Calculated properties

The complex formed by a Hf substitutional on Al and a Sc substitutional on Al in wurtzite AlN (charge +1) was studied in DFT-r2SCAN, where its Q_N (Bader, single atom at r = 3.5 Å from the defect centre) equals -2.19 e, its Q_Al (Bader, single atom at r = 3.7 Å from the defect centre) equals 2.40 e, its Q_Al (Bader, single atom at r = 4.1 Å from the defect centre) equals 2.40 e, its Q_N (Bader, single atom at r = 4.2 Å from the defect centre) equals -2.39 e, its average Bader charge of 2 Al atoms 4.4 Å from the defect center equals 2.40 e and its Q_Al (Bader, single atom at r = 6.1 Å from the defect centre) equals 2.40 e.

Interstitial N at the coherent twin boundary on (111) in Ag (Fm-3m) was studied in r2SCAN (VASP), where its nitrogen Bader net charge at the most energetically favourable site within the fault equals -1.0 e, its closest nitrogen–silver contact at the energetically preferred site inside the fault equals 2.192 angstrom, its Bader charge on N in the bulk-like region far from the fault equals -1.0 e, its shortest N–Ag bond length far from the fault equals 2.201 angstrom and its relaxation volume far from the fault equals 5.7 Å3.